Computed values

Q: What does optB88-vdW on rev-vdW-DF2 geometries give for an ordered monolayer of the phosphonic acid C11H26NO3P (R-PO(OH)2 → RPO3H* + ½ H2, R = 11-aminoundecyl) on (111) face of bare nickel (3.21 × 10¹⁴ molecules/cm², 1 per cell) (remark: not checked against measurements; uncertain by about 0.2 μB)?
A: The spin moment change Δms of the FM slab on coating is 0.3 μB per molecule.

Task: estimate the BEEF-vdW on rev-vdW-DF2 geometries result for an ordered monolayer of the phosphonic acid C18H39O3P (R-PO(OH)2 → RPO3* + H2, R = octadecyl) on (0001) face of bare cobalt (3.81 × 10¹⁴ molecules/cm², 1 per cell) (remark: not checked against measurements; uncertain by about 0.2 μB).
Answer: spin moment change Δms of the FM slab on coating 0.3 μB per molecule